Simulation summary

Hf4NbS10 [C2/m]
functional: HSE03
density of states N(E) averaged over approximately EF ± 0.4 eV: 0.220 states/eV per atom

ZrSr₃Ba₃O₈ [C2/m]
functional: HSE06
formation energy from the elements: -2.91 eV/atom

(11-20)-oriented Zn₃HgCdTe₅ surface [R3m], 8.8 Å slab
functional: BEEF-vdW
E_vac − E_VBM: 5.41 eV

Ni₂CoTi [P4/mmm], iron substitutional on nickel, 1 of 16 replaced
functional: PBEsol
energy of substitution: 0.50 eV

Al₈YCa₃ [P3m1], scandium substitutional on calcium (next to 12 Al and 4 Ca), 1 of 9 replaced
functional: r²SCAN
length of lattice vector a: 5.612 Å
unit-cell parameter c: 9.060 Å
average distance from the dopant site to its 16 nearest neighbors: 3.277 Å
lattice volume change on a per-atom basis: -1.394 %

Zn₄Pd₅Pt₄, (110) film, around 14 Å in thickness, indices relative to the ordered structure's axes, outermost Pt exchanged for Ir
functional: HSE06
remark: doubtful
workfunction: 4.89 eV

NbTaAsP [P1], titanium substitutional on niobium (next to 2 As and 4 P), 1 of 12 replaced
functional: PBEsol
energy of substitution: -0.20 eV

PdGeSe₄ [P2/m], sheet, N = 2 layers
functional: HSE12s
E_vac − E_VBM: 6.15 eV

Lu5Ir2 [C2/c]
functional: vdW-DF2
remark: doubtful: it includes the strain energy of another functional's geometry
formation energy from the elements: -0.75 eV/atom

W2VReS8 [Pmm2], As substituting for S (site 4 of 4), 1 in 16
functional: r²SCAN+D3(BJ)
length of lattice vector a: 3.157 Å
b: 12.22 Å
unit-cell parameter c: 5.474 Å
average distance from the dopant site to its 3 nearest neighbors: 2.475 Å
lattice volume change on a per-atom basis: 0.171 %

(100)-oriented Cu₁₃Au₂ surface [P-1], 10.7 Å slab
functional: PBEsol
workfunction: 4.59 eV

TeSe2 [C2/m], sheet, 1 layer
functional: r²SCAN+D3(BJ)
CBM depth below vacuum: 3.79 eV

Nb3WSi2C6 [P3m1], Hf substituting for Nb (site 1 of 3), 1 in 9
functional: SOGGA
remark: doubtful: it includes the strain energy of another functional's geometry
energy of substitution: -0.59 eV

BiSb3Se4Te2 [Cm], sheet, 1 layer
functional: r²SCAN+D3(BJ)
formation energy from the elements: -0.17 eV/atom

Zr₄N₅ [C2/m], neutral zirconium vacancy (site 1 of 2), 27 atoms/cell
functional: HSE06
density of states N(E) averaged over approximately EF ± 0.4 eV: 0.268 states/eV per atom

CoPSe [Pca21], (100) surface, 11.0 Å film
functional: HSE06
surface energy γ: 1.18 J/m2

BeMgGe₂P₄ [C2]
functional: PBEsol
median of the optical transition energies: 4.142 eV
energy relative to the composition-weighted average of MgGeP₂ and BeGeP₂ in their I-42d forms: 45.81 meV atom⁻¹

Mg2CdZn2Se5 [I-4m2]
functional: PBEsol
ΘD (elastic): 234.2 K

Ti₆ZrN₇ [I4/mmm], chlorine substitutional on nitrogen (site 1 of 4), 7.14% Cl substitution
functional: HSE06
density of states N(E) averaged over approximately EF ± 0.4 eV: 0.258 states/eV per atom

TaAgS₃ [Cmcm], platinum substitutional on silver, 1 of 6 replaced
functional: r²SCAN
density of states N(E) averaged over approximately EF ± 0.4 eV: 0.162 states/eV per atom

ZnNiPd₂ [Fm-3m], platinum substitutional on palladium, 1 of 16 replaced
functional: PBEsol
energy of substitution: -0.07 eV

(100)-oriented MnTlLi₂Br₆ surface [P-1], 10.4 Å slab
functional: LDA
total magnetic moment per atom: 0.40 μB/atom

SnCa₄P [P4/mmm], gallium substitutional on tin, 1 of 4 replaced
functional: r²SCAN+SOC
density of states N(E) averaged over approximately EF ± 0.4 eV: 0.345 states/eV per atom

Y₃Si [Pnma]
functional: r²SCAN
density of states N(E) averaged over approximately EF ± 0.4 eV: 1.095 states/eV per atom

Sc2TiZn3 [P4/mmm], (101) surface, 12.3 Å film
functional: LDA
remark: doubtful: it includes the strain energy of another functional's geometry
surface energy γ: 1.92 J/m2

Co2PtAl4 [C2/m]
functional: HSE06
atomic volume: 13.3 Å^3/atom

(111)-oriented Ir₃Cr surface [Pm-3m], 8.7 Å slab
functional: r²SCAN
total magnetic moment per atom: 0.46 μB/atom

Ti3VC2N2 [Cm], neutral N vacancy (next to 5 Ti and 1 V), 32-atom cell, from the pure elements
functional: r²SCAN
E_form: 2.53 eV

CsC2N5 [C2/c]
functional: optB88-vdW
remark: doubtful: it includes the strain energy of another functional's geometry
formation energy from the elements: -0.02 eV/atom

TlCsTe [P3m1], mercury substitutional on thallium, 1 of 9 replaced
functional: r²SCAN
length of lattice vector a: 5.042 Å
unit-cell parameter c: 6.229 Å
average distance from the dopant site to its 3 nearest neighbors: 3.211 Å
lattice volume change on a per-atom basis: -1.426 %

VLiF₆ [C2/m], oxygen substitutional on fluorine (site 2 of 2), 2.78% O substitution
functional: HISS
remark: doubtful
calculated largest spacing between adjacent energy levels near the Fermi level: 4.233 eV

InSn3 [I4/mmm], (100) surface, 4.7 Å film
functional: PBEsol
mean NN distance: 3.223 Å
slab thickness between the outermost nuclei: 2.784 Å
minimum interatomic distance: 3.196 Å